r2SCAN meta-GGA gives Pd$_{6}$ZrLa [P4/mmm] a net magnetization of 0.0 Bohr magnetons per atom.
r2SCAN meta-GGA predicts that VNb$_{15}$Ba$_{24}$O$_{64}$ [R3m] has a net magnetization of 0.0 Bohr magnetons per atom.
r2SCAN meta-GGA gives Ta$_{2}$ZrC$_{2}$ [P$\bar{3}$m1] a net magnetization of 0.0 Bohr magnetons per atom.
r2SCAN meta-GGA gives CaMgO2 [Pnma] a net magnetization of 0.0 Bohr magnetons per atom.
optB86b-vdW gives InAsS$_{3}$ [Cmc2$_{1}$] a net magnetization of 0.0 Bohr magnetons per atom.
GGA-PBEsol predicts that Zr4Ta2C5 [C2/m] has a net magnetization of 0.0 Bohr magnetons per atom.
r2SCAN meta-GGA gives Be$_{4}$Ti [I4/mmm] a net magnetization of 0.0 Bohr magnetons per atom.
r2SCAN+rVV10 predicts that Pd$_{2}$Se$_{3}$ [R$\bar{3}$m] has a net magnetization of 0.0 Bohr magnetons per atom.
r2SCAN meta-GGA predicts that Ir$_{2}$Ca$_{2}$Si [C2/c] has a net magnetization of 0.0 Bohr magnetons per atom.
r2SCAN meta-GGA predicts that NbYN$_{2}$ [P6$_{3}$/mmc] has a net magnetization of 0.0 Bohr magnetons per atom.
HSE06 hybrid DFT gives AlErO$_{3}$ perovskite (remark: 4f moments left out) a net magnetization of 0.0 Bohr magnetons per atom.
r2SCAN meta-GGA gives TaHfC [F$\bar{4}$3m] a net magnetization of 0.0 Bohr magnetons per atom.